First-principles data

compound; space group; case; functional; vacuum work function [eV]
Nb4ZnSi; P4/mcc, #124; (101) slab, d_slab = 3.9 Å; HSE12; 4.10
Fe6PtPdNi2; P4mm, #99; (110) slab, d_slab = 5.6 Å; HSE06; 4.50
Nb4Mo; I4/m, #87; (110) slab, d_slab = 10.3 Å; HSE12; 3.69
Nb2Rh3Zn; P4/mmm, #123; (110) slab, d_slab = 4.1 Å; HSE06; 4.26